one Mg atom on free-standing monolayer 1T-PtSe2 with one Pt vacancy
functional: HSE06+rVV10 on r²SCAN+rVV10 geometries
remark: not checked against measurements; may not be converged; a trap on the path costs more to leave; from below, a trap on the path costs more to leave; leaving the opening costs more
barrier to pass through the sheet from where it lands (from below): 1.51 eV

single scandium adatom on suspended monolayer HfSe2 (1T polytype) without defects
functional: r²SCAN+rVV10
remark: not checked against measurements
barrier to pass through the sheet from where it lands: 2.64 eV

one Ti atom on a perfect, vacancy-free 1H-MoSe2 ML sheet (freestanding)
functional: rev-vdW-DF2 on r²SCAN+rVV10 geometries
remark: not checked against measurements; the saddle is unconfirmed; a trap on the path costs more to leave; the highest hop lies on one face, not in the crossing; assumes that the spin changes freely
barrier to pass through the sheet from where it lands: 0.31 eV

one Ga atom on free-standing monolayer 1H-WS2 with two neighbouring S vacancies in the upper face
functional: RPBE on r²SCAN+rVV10 geometries
remark: not checked against measurements
barrier to pass through the sheet from where it lands (from above): 4.39 eV
barrier to pass through the sheet from where it lands (from below): 4.11 eV

one V atom on free-standing monolayer 1T-TiS2 with two S vacancies, one in each face and as close as they can be
functional: r²SCAN+rVV10
remark: not checked against measurements; the empty opening is metastable; assumes that the spin changes freely
barrier to pass through the sheet from where it lands: 1.15 eV

one Ca atom on substrate-free monolayer 1H-MoSe2 with a Mo-centred vacancy complex that includes all six Se neighbours, three from each face
functional: RPBE on r²SCAN+rVV10 geometries
remark: not checked against measurements; the empty opening is metastable; assumes that the spin changes freely; leaving the opening costs more
barrier to pass through the sheet from where it lands: 0.25 eV

single Ta atom on free-standing monolayer 1H-MoSe2 with a V_MoSe3 vacancy complex (one Mo and three neighbouring Se, cut from the upper face)
functional: RPBE on r²SCAN+rVV10 geometries
remark: not checked against measurements; a trap on the path costs more to leave; leaving the opening costs more
barrier to pass through the sheet from where it lands (from above): 0.88 eV
barrier to pass through the sheet from where it lands (from below): 1.28 eV

one Cr atom on free-standing monolayer 1H-MoS2 with two S vacancies, one in each face and as close as they can be, at 6% biaxial tension
functional: HSE06+rVV10 on r²SCAN+rVV10 geometries
remark: not checked against measurements; assumes that the spin changes freely; leaving the opening costs more
barrier to pass through the sheet from where it lands: 0.64 eV